Calculated properties

formula	system	functional	remark	average first-shell distance around aluminum [Å]	off-site displacement of the aluminum atom [Å]	⟨dNN⟩ of the replaced atom in the pure host [Å]
heavily doped InSb (F-43m) with 3.12% substitution of In by Al ([Al] = 4.5×10²⁰ cm⁻³)	r2SCAN+rVV10 cell dimensions of the dopant-free crystal, periodic dopants in the neutral charge state, local point group -43m	r2SCAN	not checked against measurements	2.698	0.00	2.824